r²SCAN+D3(BJ) run on CaF2 [P-62m, No. 189], neutral Ca vacancy (site 1 of 2), 27-atom host supercell finished: computed widest gap near the Fermi level = 7.565 eV, computed gap between filled and empty levels = 0.000 eV [experiment: undoped CaF2 (Fm-3m): band gap 12.0 eV (approximate value)]
r²SCAN run on TeSe2, Bi dopant on a Te site in a sheet, 1-in-12 replacement finished: net spin moment of the cell = 1 μB, largest spin moment on one atom = 0.477 μB
LAK run on WMoS3Se [P2/m, No. 10], two-dimensional crystal, 1-layer slab (remark: doubtful) finished: electron affinity = 3.74 eV
HSE run on Y4TaN5(110) surface [I4, No. 79], 5.3 Å thick film finished: computed band gap = 0.00 eV